First-principles data

PBE predicts that YSbSe$_{4}$ in Cmc2$_{1}$ (under 1.5 GPa) has an electronic density of states near the Fermi level (within about 0.4 eV) of 0.316 states/eV per atom.